Computed values

Task: estimate the the Bethe-Salpeter equation (on r2SCAN's bands, from G0W0's gap) result for O4SnW in I41/a (gap: G0W0).
Answer: calculated excitation energy of the lowest bright exciton (using the G0W0 quasiparticle gap) 3.29 eV